First-principles data

When Cl substituting for O in Cs3MoO3F3 [R3] (1 in 9) is calculated with HSE06 (remark: doubtful: differences from other cells or methods may come from unequal k-meshes, smearings or other settings), the maximum atom-resolved spin moment is 0.495 μB.